Simulation summary

We ran rev-vdW-DF2 on a nanosheet of WSe2 with 5 layers arranged as AbA BcB AbA BaB AcA (sites lettered from the bottom, anions in capitals) (remark: not checked against measurements; sensitive to the choice of valence shells) and found that its interlayer binding energy per interface is 22.63 meV Å⁻².